## HfPt4 (space group P4/mmm)
r2SCAN meta-GGA results
net magnetic moment: 0.0 μB per atom

## FePO4 (space group Cmcm)
HSE06 hybrid DFT results
computed band gap: 3.5 eV

## Li2SrP2 (space group I4/mmm)
r2SCAN meta-GGA results
density: 2.93 g/cm³
energy above competing phases: -18 meV/atom
cohesive energy: 3.33 eV/atom

## HoAgSeS (space group P3m1)
r2SCAN+rVV10 results
volume: 24 Å³ per atom

## ScSbO4 (space group Cmmm)
HSE06 hybrid DFT results
formation energy: -2.4 eV per atom

## V2C (space group P-3m1)
r2SCAN meta-GGA results
computed band gap: 0.0 eV
measured: VC0.5 (alloy, orthorhombic, Pbcn): band gap 0 eV (a metal, no gap)

## Na2SiP2 (space group Ibam), (0 1 0)-oriented surface
r2SCAN meta-GGA results
ionization potential: 3.5 eV

## Lu2Co2Al (space group Immm)
r2SCAN meta-GGA results
elongation of the equilibrium shape: 1.01
flatness of the equilibrium shape: 1.19
mean surface energy of the equilibrium shape: 1.55 J/m²
formation energy of a 5 nm particle: -0.124 eV per atom
sphericity of the equilibrium shape: 0.95